DFT results

| Compound | Symmetry | Method | Remark | E_f (RPA) [eV/atom] |
|---|---|---|---|---|
| MgBeSi2As4 | I-4 | the RPA on formation and cohesion (on r2SCAN's orbitals) | from grey As | -0.32 |